DFT results

At the r²SCAN level, Cu1 Hf1 Ir2 in I4/mmm, #139 (lattice parameters set to TaIr$_2$Cu values) shows a ρ$_{0λ}$ within the basal plane of 9.045 10⁻¹⁶ Ω m² and an out-of-plane (c-axis) ρλ product of 12.26 10⁻¹⁶ Ω m².

At the r²SCAN level, Au1 Sb1 Sn2 in R3m, #160 shows a cell length a of 4.224 Å, a lattice constant c of 20.55 Å, a density of 8.724 g/cm3 and a ⟨d$_{NN}$⟩ of 2.903 Å.

According to GGA-PBEsol, C4 Nb1 V4 in I4/m, #87 has a lowest zone-center optical phonon frequency (negative if imaginary) of 151.6 cm^-1.

At the HSE level, Mg2Hg2TeSe3 in Fmm2 shows a largest normal-mode wavenumber at the simulation cell's Brillouin-zone center of 275.6 cm^-1 and a mixing energy relative to MgHgTe$_2$ and MgHgSe$_2$ in the P$\bar{4}$m2 structure of 7.999 meV/atom.

At the MS1 level, Mg2 Nb2 Se7 in C2/m, #12 shows a hole effective mass (harmonic mean over directions) of 0.462 mₑ.

At the r²SCAN level, Au2 Cu2 In1 Sn1 in I4mm, #107 shows a ΔH$_f$ of -0.11 eV atom⁻¹.

At the SCAN+rVV10 level, Mo2 V1 Zr2 in R$\bar{3}$m, #166 shows a near-Fermi-level density of states (DOS, window half-width ≈ 0.2 eV) of 1.087 states/eV per atom.

At the DD-RSH-CAM level, F6 Ga2 Pd1 in Fm$\bar{3}$m, #225 shows a theoretical bandgap of 3.95 eV.

At the GGA-PBEsol level, Al4 Fe4 Ga3 Zn1 in Imm2, #44 shows a ΔH$_f$ of -0.22 eV atom⁻¹.

According to mBJ, CsKPdH2 in I4mm has a theoretical min. direct gap of 1.913 eV.

At the HSE level, Co1 Ru1 Sc4 in I422, #97 shows a mean atomic volume of 19.2 Å³/atom.

At the GGA-PBEsol level, Au2 Cu1 Sn1 in Pm, #6 (remark: without LO-TO splitting) shows a maximum zone-center phonon frequency (no LO-TO splitting) of 197 cm^-1.

At the WC level, Ag2HgSiS4 in I-42m shows a theoretical bandgap of 0.44 eV.

At the SevenNet-0 (machine-learned potential) level, ordered Hf$_{0.5}$Ti$_{0.5}$Al in P4/mmm, #123 shows a lowest zone-center optical phonon frequency (negative if imaginary) of 143.7 cm^-1.

At the rVV10 level, PtNiTe4 in C2/m shows a ΔH$_f$ of -0.25 eV atom⁻¹.

At the PET-OMat-S (machine-learned potential) level, Co3CdN in Pm-3m shows a ΔH$_f$ of 0.00 eV atom⁻¹.

According to PET-OMAD-S (machine-learned potential), hexagonal Al$_4$SiC$_4$ (-0.75% (0001) biaxial strain) (remark: without LO-TO splitting) has a maximum zone-center phonon frequency (no LO-TO splitting) of 862 cm^-1.

According to WC, BaTiMnAs2O in Pmmm (remark: doubtful: it includes the strain energy of another functional's geometry) has a mixing energy relative to BaTi$_2$As$_2$O and BaMn$_2$As$_2$O in the P4/mmm structure of -24.26 meV/atom.

According to PET-OMat-S (machine-learned potential), Al3 La4 Ni1 in Pmm2, #25 has a ΔH$_f$ of -0.34 eV atom⁻¹.

According to MACE-MPA-0 (machine-learned potential), Co1 Cu1 In2 in Imm2, #44 has a ΔH$_f$ of 0.14 eV atom⁻¹.

At the r2SCAN-L level, B2 MgSc in Pm$\bar{3}$m, #221 shows a near-Fermi-level density of states (DOS, window half-width ≈ 0.4 eV) of 1.055 states/eV per atom.

At the HISS+SOC level, AgGaZn5 in P4/mmm (remark: doubtful) shows a near-Fermi-level density of states (DOS, window half-width ≈ 0.2 eV) of 0.263 states/eV per atom.

At the HISS level, rock-salt GaTe (+2.25% shear deformation between [001] and [110]) shows a near-Fermi-level density of states (DOS, window half-width ≈ 0.2 eV) of 0.372 states/eV per atom, a Fermi velocity averaged over the Fermi surface of 12.01 10⁵ m/s, a total energy per atom referenced to zero strain of -0.492 meV/atom and a shear stress component of -0.035 GPa.

According to r2SCAN+rVV10, As1 Au1 Ge1 in P3m1, #156 has a ΔH$_f$ of 0.11 eV atom⁻¹.

At the AM05 level, ScC2 in P6/mmm shows a mean atomic volume of 8.2 Å³/atom.

According to r2SCAN+D3(BJ)-ATM+SOC, Zr3PdZn2 in P4mm has a mean atomic volume of 18.4 Å³/atom.

At the PBEsol+D3(BJ)-ATM level, Cd4SSe2Te in P-4m2 (at 4 GPa) shows a theoretical min. direct gap of 0.629 eV.

According to GGA-PBEsol, ordered Ge$_{0.5}$SiSn$_{0.5}$C in P3m1, #156 (+1.8% shear deformation between [1$\bar{1}$00] and [11$\bar{2}$0]) (remark: doubtful: the k-mesh, or the interpolation on it, may be too coarse) has an intrinsic resistivity at 300 K of 32.8 μΩ cm.

According to vdW-DF, Ca2 Mg1 N1 P1 in P4/mmm, #123 has a ΔH$_f$ of -1.16 eV atom⁻¹.

At the r2SCAN+D3(BJ)+SOC level, FrCs3Br4 in Cmmm shows a CBM effective mass of 0.37 mₑ.

At the MACE-MPA-0 (machine-learned potential) level, Al1 B3 P2 Sb2 in P3m1, #156 shows a c$_{44}$ of 34.51 GPa, a ν$_{VRH}$ of 0.316, an empirical Vickers hardness estimate of 6.059 GPa, a v$_L$ (polycrystal) of 5.893 km/s, a S-wave velocity of the polycrystalline material of 3.056 km/s and a θ$_D$^el of 391.3 K.

At the r²SCAN level, In1 Ni1 in P6/mmm, #191 (lattice parameters set to CuIn values) shows a ⟨d$_{NN}$⟩ of 2.679 Å and an avg. NN distance at the Ni site (10 neighbors) of 2.683 Å.